First-principles data

With DFT (PBEsol), we obtain for SrInAlTe4 [P4/nbm] a volume of 33.8 Å³ per atom.
With hybrid DFT (HSE06), we obtain for MgIn₂Bi [P4/mmm] (remark: doubtful) a density of states within about 0.4 eV of the Fermi level of 0.385 states/eV per atom.
Calculations on neutral Al on the Pt site in Ca₂PtAl₃ [P6₃/mmc] (36-atom cell, μ_i = μ_i(pure element)) with optB88-vdW (remark: doubtful: it includes the strain energy of another functional's geometry) yield a formation energy of 2.15 eV.
Calculations on the (112̄0) facet of Ba₅Sr₂ [R3̄m] (3.4 Å thick) with hybrid DFT (HSE06) (remark: doubtful: it includes the strain energy of another functional's geometry) yield a surface energy of 0.34 J/m².